First-principles data

When N,N'-diisopropyl-N'',N''-dimethylguanidine adsorbed on bare Cu(111) (coverage 0.67 per nm², intact) is calculated with r²SCAN+rVV10, the shortest N-Cu bond length between adsorbate and surface is 2.00 Å and the maximum change in C–N bond length upon adsorption is 0.057 Å.
When SiH(NMe2)3 adsorbed on bare Cu2O(111) (coverage 0.81 per nm², intact) is calculated with r²SCAN+rVV10 (remark: at best metastable, as a reacted form is lower in r2SCAN+rVV10), the shortest N-Cu bond length between adsorbate and surface is 1.96 Å, the maximum change in Si–N bond length upon adsorption is 0.099 Å, the maximum change in C–N bond length upon adsorption is 0.046 Å and the maximum change in Si–H bond length upon adsorption is -0.020 Å.